Simulation summary

1. dried a-SiO₂ with strained, exposed Si sites and 1.4 free OH/nm², reaction Mo(CO)6 → Mo(CO)5* + CO, 1.45 nm² periodic slab, gas held at 10 Pa: transition-state theory on optB88-vdW//r²SCAN+rVV10 (remark: r2SCAN+rVV10 missed its lab check on sticking probabilities; one patch of a glass that a learned potential made; the slab has a lower form) Arrhenius activation energy of the surface reaction starting from the adsorbed state at 250 °C 1.23 eV, log10 of the forward rate constant from the adsorbed state (s⁻¹) at 250 °C 1.5, lg(k_rev/s⁻¹), T = 250 °C 8.6, log10 of the reactive sticking probability at 250 °C -8.7
2. amorphous Si3N4 with 4.3 NH2 and 4.3 NH per nm², reaction N-H* + SiMe(NMe2)3 → N-SiMe(NMe2)2* + HNMe2 (SiMe(NMe2)3 = tris(dimethylamino)(methyl)silane), 1.16 nm² cell, gas at 10 Pa: transition-state theory on r²SCAN+rVV10 (remark: this method missed its lab check on sticking probabilities; its edge-sharing tetrahedra may be unusually reactive; one patch of a glass that a learned potential made; the slab has a lower form) Arrhenius activation energy of the surface reaction starting from the adsorbed state at 250 °C 1.57 eV, log10 of the prefactor of the reaction from the adsorbed state in s⁻¹ at 250 °C 10.7, log10 of the forward rate constant from the adsorbed state (s⁻¹) at 250 °C -4.4, lg(k_rev/s⁻¹), T = 250 °C -7.1, log10 of the reactive sticking probability at 250 °C -16.1
3. amorphous Al2O3 with 7.2 OH per nm², reaction [C6H5N]H* + Hf(NMe2)4 → [C6H5N]Hf(NMe2)3* + HNMe2 (Hf(NMe2)4 = tetrakis(dimethylamido)hafnium) at a full inhibitor layer of aniline (bound by aniline + OH* → C6H6N* + H2O; 4.5 per nm²), 1.11 nm² cell, gas at 10 Pa: transition-state theory on HSE06-D3(BJ)//r²SCAN+rVV10 (remark: not checked against measurements; from a constrained structure, not a true saddle; one patch of a glass that a learned potential made; the slab has a lower form; with estimated vibrations) Arrhenius activation energy of the surface reaction starting from the adsorbed state at 250 °C 5.29 eV, log10 of the forward rate constant from the adsorbed state (s⁻¹) at 250 °C -41.1, log10 of the reactive sticking probability at 250 °C -54.0
4. bare amorphous HfO2, reaction MoO2Cl2 → MoO2Cl* + Cl* at a full inhibitor layer of butanethiol (bound by BuSH → C4H9S* + H*; 0.8 per nm²), 1.19 nm² cell, gas at 10 Pa: transition-state theory on rev-vdW-DF2//r²SCAN+rVV10 (remark: not checked against measurements; an unconfirmed saddle; one patch of a glass that a learned potential made; with estimated vibrations) Arrhenius activation energy of the surface reaction starting from the adsorbed state at 400 °C 1.05 eV, log10 of the forward rate constant from the adsorbed state (s⁻¹) at 400 °C 5.4, lg(k_rev/s⁻¹), T = 400 °C 4.5, log10 of the forward turnover frequency in s⁻¹ at 400 °C, neglecting the reverse reaction 4.1
5. AlN(0001) with 3/4 ML NH₂ and 1/4 ML NH₃ on the top-layer Al atoms, reaction Mo(CO)6 → Mo(CO)5* + CO, 1.00 nm² periodic slab, gas held at 10 Pa: transition-state theory on HSE06-D3(BJ)//r²SCAN+rVV10 (remark: r2SCAN+rVV10 missed its lab check on sticking probabilities; the polar slab has an unscreened field) Arrhenius activation energy of the surface reaction starting from the adsorbed state at 250 °C 1.36 eV, log10 of the forward rate constant from the adsorbed state (s⁻¹) at 250 °C 0.1, lg(k_rev/s⁻¹), T = 250 °C 3.3, log10 of the reactive sticking probability at 250 °C -13.0
6. clean Mo(110), reaction Mo(cht)(CO)3 → Mo(cht)(CO)3* (between the inhibitors; Mo(cht)(CO)3 = tricarbonyl(cycloheptatriene)molybdenum) at a full inhibitor layer of (dimethylamino)trimethylsilane (bound by SiMe3(NMe2) → SiC5H14N* + ½ H2; 2.0 per nm²), 1.54 nm² periodic slab, gas held at 10 Pa: transition-state theory on r²SCAN+rVV10 (remark: not checked against measurements; from a constrained structure, not a true saddle; the inhibitors move aside, over an unknown barrier; the top may be a constrained point on the way into the layer; with estimated vibrations) Arrhenius activation energy of the surface reaction starting from the adsorbed state at 250 °C 0.17 eV, log10 of the prefactor of the reaction from the adsorbed state in s⁻¹ at 250 °C 10.1, log10 of the forward rate constant from the adsorbed state (s⁻¹) at 250 °C 8.4, lg(k_rev/s⁻¹), T = 250 °C -30.3, log10 of the reactive sticking probability at 250 °C -4.9
7. bare TiN(100) slab, reaction EtOH → OEt* + H* (by O-H scission, with the H going to the surface's N; EtOH = ethanol), 1.16 nm² periodic slab, gas held at 10 Pa: transition-state theory on r²SCAN+rVV10 (remark: this method missed its lab check on sticking probabilities) Arrhenius activation energy of the surface reaction starting from the adsorbed state at 250 °C 0.20 eV, log10 of the prefactor of the reaction from the adsorbed state in s⁻¹ at 250 °C 12.6, log10 of the forward rate constant from the adsorbed state (s⁻¹) at 250 °C 10.6, lg(k_rev/s⁻¹), T = 250 °C 10.6, log10 of the forward turnover frequency in s⁻¹ at 250 °C, neglecting the reverse reaction 4.5
8. clean Cu(111), reaction Ru(EtCp)2 → C14H17Ru* + H* (by C-H scission; Ru(EtCp)2 = bis(ethylcyclopentadienyl)ruthenium) at a full inhibitor layer of 3-hexyne (bound by hexyne → C6H9* + ½ H2; 2.7 per nm²), 1.48 nm² periodic slab, gas held at 10 Pa: transition-state theory on optB88-vdW//r²SCAN+rVV10 (remark: not checked against measurements; an unconfirmed saddle; the inhibitors move aside, over an unknown barrier; with estimated vibrations) Arrhenius activation energy of the surface reaction starting from the adsorbed state at 250 °C 1.68 eV, log10 of the forward rate constant from the adsorbed state (s⁻¹) at 250 °C -2.3, lg(k_rev/s⁻¹), T = 250 °C 6.6, log10 of the reactive sticking probability at 250 °C -13.9
9. bare Ru(0001), reaction Hf(MeCp)2Me(OMe) → C14H19HfO* + H* (by C-H scission; Hf(MeCp)2Me(OMe) = methoxo(methyl)bis(methylcyclopentadienyl)hafnium) at a full inhibitor layer of ethanol (bound by EtOH → C2H5O* + ½ H2; 5.7 per nm²), less one molecule per cell,, 1.57 nm² cell, gas at 10 Pa: transition-state theory on optB88-vdW//r²SCAN+rVV10 (remark: not checked against measurements; an unconfirmed saddle; the inhibitors move aside, over an unknown barrier; with estimated vibrations) Arrhenius activation energy of the surface reaction starting from the adsorbed state at 250 °C 0.72 eV, log10 of the forward rate constant from the adsorbed state (s⁻¹) at 250 °C 3.5, lg(k_rev/s⁻¹), T = 250 °C 8.4, log10 of the reactive sticking probability at 250 °C -8.2
10. clean W(110), reaction [C5H4N]* + Mo(NtBu)2(NMe2)2 → NMe2* + [C5H4N]Mo(NtBu)2(NMe2)* (Mo(NtBu)2(NMe2)2 = bis(tert-butylimido)bis(dimethylamido)molybdenum) at a full inhibitor layer of pyridine (bound by pyridine → C5H4N* + ½ H2; 4.7 per nm²), 1.48 nm² periodic slab, gas held at 10 Pa: transition-state theory on rev-vdW-DF2//r²SCAN+rVV10 (remark: not checked against measurements; from a constrained structure, not a true saddle; with estimated vibrations) Arrhenius activation energy of the surface reaction starting from the adsorbed state at 250 °C 5.49 eV, log10 of the forward rate constant from the adsorbed state (s⁻¹) at 250 °C -43.6, log10 of the reactive sticking probability at 250 °C -58.4
11. amorphous MoO3 with 4.1 OH per nm² (a model of molybdenum's native oxide), reaction Si(nPr)(OMe)3 → Si(nPr)(OMe)2* + OMe* (Si(nPr)(OMe)3 = trimethoxy(propyl)silane), 1.46 nm² cell, gas at 10 Pa: transition-state theory on r²SCAN+rVV10 (remark: this method missed its lab check on sticking probabilities; from a constrained structure, not a true saddle; one patch of a glass that a learned potential made; with estimated vibrations) Arrhenius activation energy of the surface reaction starting from the adsorbed state at 250 °C 0.68 eV, log10 of the prefactor of the reaction from the adsorbed state in s⁻¹ at 250 °C 11.9, log10 of the forward rate constant from the adsorbed state (s⁻¹) at 250 °C 5.3, lg(k_rev/s⁻¹), T = 250 °C 3.1, log10 of the forward turnover frequency in s⁻¹ at 250 °C, neglecting the reverse reaction -0.4